Computed values

Compound, Space group, Method, net spin moment [Bohr magnetons per atom]
orthorhombic La5AgTe4, "Immm, #71", r2SCAN+rVV10, 0.00